Computed values

According to r²SCAN+U, rhombohedral SrCo(SO4)2 (R-3, No. 148) has a Bader volume averaged over Sr sites of 16.9 Å^3, a Bader volume averaged over Co sites of 9.2 Å^3, a Bader volume averaged over S sites of 3.4 Å^3 and a Bader volume averaged over O sites of 13.5 Å^3.
At the r²SCAN+rVV10 level, tetragonal Rb2KZnCl5 (I4/mcm, No. 140) shows a Bader volume averaged over Rb sites of 26.0 Å^3, a Bader volume averaged over K sites of 23.8 Å^3, a Bader volume averaged over Zn sites of 12.2 Å^3 and a Bader volume averaged over Cl sites of 34.0 Å^3.
At the r²SCAN+rVV10 level, triclinic C17H11N3 (P-1, No. 2) shows a Bader volume averaged over C sites of 10.1 Å^3, a Bader volume averaged over H sites of 6.8 Å^3 and a Bader volume averaged over N sites of 15.8 Å^3.
According to r²SCAN, tetragonal TiNb2Pt (P42/mmc, No. 131) has a Bader volume averaged over Ti sites of 11.4 Å^3, a Bader volume averaged over Nb sites of 15.6 Å^3 and a Bader volume averaged over Pt sites of 24.8 Å^3.